DFT results

According to r²SCAN, a neutral O-site vacancy (site 3 of 4) in monoclinic magnesium pyrovanadate (Mg2V2O7) [C2/c] (44-atom simulation cell) has a total spin moment ms of the cell of 2 Bohr magnetons.

At the BEEF-vdW level, a neutral N-site vacancy (site 2 of 3) in tetragonal scandium gallium aluminum nitride (ScGa3Al2N6) [P-4m2] (48-atom simulation cell) (remark: doubtful: the moment doesn't fit the electron count, so bands are partly filled on this k-mesh) shows a total spin moment ms of the cell of 0.557 Bohr magnetons and a largest atomic spin magnetic moment of 0.088 Bohr magnetons.

At the r2SCAN+D3(BJ)-ATM level, Os replacing Ir (site 2 of 2) in rhombohedral magnesium iridium oxide (Mg3IrO6) [R-3] (on 1 of 4 sublattice sites) (remark: not the ground state) shows a total spin moment ms of the cell of 9 Bohr magnetons and a largest atomic spin magnetic moment of 1.324 Bohr magnetons.

According to GGA-PBEsol, Sc replacing Ti in tetragonal barium titanate [P4mm] (on 1 of 8 sublattice sites) (remark: doubtful: the moment doesn't fit the electron count, so bands are partly filled on this k-mesh) has a total spin moment ms of the cell of 0.783 Bohr magnetons and a largest atomic spin magnetic moment of 0.057 Bohr magnetons.

At the optB88-vdW level, a neutral Sc-site vacancy in monoclinic scandium tantalate (ScTaO4) [P2/m] (24-atom simulation cell) shows a total spin moment ms of the cell of 3.001 Bohr magnetons and a largest atomic spin magnetic moment of 0.329 Bohr magnetons.

According to BEEF-vdW, a neutral In-on-P antisite defect (site 2 of 3) in trigonal In2PSb [P3m1] (36-atom simulation cell) (remark: doubtful: the moment doesn't fit the electron count, so bands are partly filled on this k-mesh) has a total spin moment ms of the cell of 1.106 Bohr magnetons and a largest atomic spin magnetic moment of 0.123 Bohr magnetons.

At the r2SCAN+rVV10 level, a neutral B-site vacancy in cubic Co4B6O13 [I-43m] (46-atom simulation cell) (remark: not the ground state) shows a total spin moment ms of the cell of 27 Bohr magnetons and a largest atomic spin magnetic moment of 2.747 Bohr magnetons.

At the optB88-vdW level, Sn substituting for As in RbK2Cu3As2 [R-3m] (1 in 8) (remark: doubtful) shows a total spin moment ms of the cell of 0.002 Bohr magnetons and a largest atomic spin magnetic moment of 0.000 Bohr magnetons.

At the PBEsol+SOC level, Ni substituting for Cu in chalcopyrite CuInSe2 [I-42d] (25% Ni) shows a total spin moment ms of the cell of 1.035 Bohr magnetons, a largest atomic spin magnetic moment of 0.691 Bohr magnetons and a magnitude of the largest atomic orbital magnetic moment of 0.132 Bohr magnetons.

At the GGA-PBEsol level, In substituting for Cd (site 3 of 3) in MgCd3Te4 [Pm] (1 in 12) (remark: doubtful) shows a total spin moment ms of the cell of 0.487 Bohr magnetons and a largest atomic spin magnetic moment of 0.109 Bohr magnetons.

According to r2SCAN+rVV10, P replacing O (site 4 of 4) in triclinic RbSO4F [P-1] (on 1 of 16 sublattice sites) has a total spin moment ms of the cell of 1 Bohr magnetons and a largest atomic spin magnetic moment of 0.209 Bohr magnetons.

According to r²SCAN, Cl replacing N in hexagonal gallium nitride (doped with 5.56% chlorine) (remark: doubtful) has a total spin moment ms of the cell of 0.182 Bohr magnetons and a largest atomic spin magnetic moment of 0.007 Bohr magnetons.

At the PBEsol+SOC level, P replacing O in CdI2-type nickel dioxide (on 1 of 18 sublattice sites) (remark: doubtful) shows a total spin moment ms of the cell of 0.235 Bohr magnetons and a largest atomic spin magnetic moment of 0.043 Bohr magnetons.

According to GGA-PBEsol, Sn replacing W in ReO3-type tungsten trioxide (on 1 of 8 sublattice sites) (remark: doubtful: the moment doesn't fit the electron count, so bands are partly filled on this k-mesh) has a total spin moment ms of the cell of 1.189 Bohr magnetons and a largest atomic spin magnetic moment of 0.041 Bohr magnetons.

At the GGA-PBEsol level, O replacing F in tetragonal strontium hydride fluoride (SrHF) [P4/nmm] (on 1 of 8 sublattice sites) (remark: doubtful: the moment doesn't fit the electron count, so bands are partly filled on this k-mesh) shows a total spin moment ms of the cell of 0.531 Bohr magnetons and a largest atomic spin magnetic moment of 0.047 Bohr magnetons.

At the r²SCAN level, a neutral Cu interstitial defect in trigonal potassium sodium titanium fluoride (KNaTiF6) [P312] (27-atom simulation cell) shows a total spin moment ms of the cell of 1 Bohr magnetons and a largest atomic spin magnetic moment of 0.392 Bohr magnetons.

At the mTASK level, a neutral F interstitial defect in triclinic Mg2CuAs2O8 [P-1] (26-atom simulation cell) shows a total spin moment ms of the cell of 1.001 Bohr magnetons and a largest atomic spin magnetic moment of 0.700 Bohr magnetons.

According to r²SCAN, Pb substituting for In (site 1 of 2) in Sc4NiIn3 [P4/mmm] (1 in 12) (remark: doubtful) has a total spin moment ms of the cell of 4.537 Bohr magnetons.

According to r2SCAN+rVV10, Bi replacing Ti in LiNbO3-type zinc metatitanate (on 1 of 8 sublattice sites) has a total spin moment ms of the cell of 1 Bohr magnetons and a largest atomic spin magnetic moment of 0.142 Bohr magnetons.

At the r²SCAN level, a neutral P-site vacancy (site 5 of 8) in monoclinic indium gallium aluminum phosphide (In3Ga3Al2P8) [Pm] (32-atom simulation cell) (remark: doubtful: the moment doesn't fit the electron count, so bands are partly filled on this k-mesh) shows a total spin moment ms of the cell of 0.889 Bohr magnetons and a largest atomic spin magnetic moment of 0.083 Bohr magnetons.

At the LDA level, a neutral Ga-site vacancy (site 1 of 5) in monoclinic gallium aluminum phosphide (Ga7AlP8) [Pm] (32-atom simulation cell) (remark: doubtful: the moment doesn't fit the electron count, so bands are partly filled on this k-mesh) shows a total spin moment ms of the cell of 1.316 Bohr magnetons and a largest atomic spin magnetic moment of 0.162 Bohr magnetons.

At the GGA-PBEsol level, B substituting for Si in SiO2 [Im-3m] (1 in 8) shows a total spin moment ms of the cell of 1 Bohr magnetons and a largest atomic spin magnetic moment of 0.134 Bohr magnetons.

At the GGA-PBEsol level, Al replacing Mn (9-fold site) in triclinic Ca2Mn2O2SSe [P1] (on 1 of 8 sublattice sites) (remark: doubtful: it relaxed to a cell whose proportions differ from the given one's by over 8%) shows a total spin moment ms of the cell of 4.18 Bohr magnetons and a largest atomic spin magnetic moment of 3.604 Bohr magnetons.

At the vdW-DF2 level, Na replacing Ba in rhombohedral barium nickel oxide (Ba3NiO4) [R-3c] (on 1 of 12 sublattice sites) shows a total spin moment ms of the cell of 9 Bohr magnetons and a largest atomic spin magnetic moment of 1.410 Bohr magnetons.

At the LDA level, Ag replacing Mn in rhombohedral manganese(II) oxide (MnO) [R-3m] (-3.6% (0001) epitaxial strain, dopant fraction 1/14) shows a total spin moment ms of the cell of 4 Bohr magnetons and a largest atomic spin magnetic moment of 4.569 Bohr magnetons.

At the GGA-PBEsol level, a neutral Se vacancy in CrAsSe [Pca21] (24-atom cell) shows a total spin moment ms of the cell of 24 Bohr magnetons and a largest atomic spin magnetic moment of 3.042 Bohr magnetons.

At the r²SCAN level, Sn substituting for As in chalcopyrite MgSiAs2 [I-42d] (5% Sn) shows a total spin moment ms of the cell of 1 Bohr magnetons and a largest atomic spin magnetic moment of 0.202 Bohr magnetons.

At the r2SCAN+rVV10 level, Fe replacing Ti in 1T-titanium disulfide [P-3m1] (on 1 of 9 sublattice sites) (remark: doubtful: the moment doesn't fit the electron count, so bands are partly filled on this k-mesh) shows a total spin moment ms of the cell of 4.246 Bohr magnetons and a largest atomic spin magnetic moment of 3.457 Bohr magnetons.

At the LDA level, neutral interstitial Fe in tetragonal zirconium iron platinum antimonide (Zr2FePtSb2) [I-42d] (24-atom simulation cell) shows a total spin moment ms of the cell of 2 Bohr magnetons and a largest atomic spin magnetic moment of 1.761 Bohr magnetons.

At the HISS level, Cl substituting for O in PuOF [P4/nmm] (1 in 8) shows a total spin moment ms of the cell of 41 Bohr magnetons and a largest atomic spin magnetic moment of 4.402 Bohr magnetons.

According to GGA-PBEsol, Cd replacing Li (6-fold site) in monoclinic lithium chromium chloride (Li2CrCl4) [C2/c] (on 1 of 8 sublattice sites) (remark: not the ground state) has a total spin moment ms of the cell of 17 Bohr magnetons and a largest atomic spin magnetic moment of 3.723 Bohr magnetons.

At the GGA-PBEsol level, a neutral S-site vacancy (site 7 of 7) in monoclinic Hf2Sn2S7Se [Pm] (24-atom simulation cell) (remark: doubtful) shows a total spin moment ms of the cell of 0.222 Bohr magnetons and a largest atomic spin magnetic moment of 0.074 Bohr magnetons.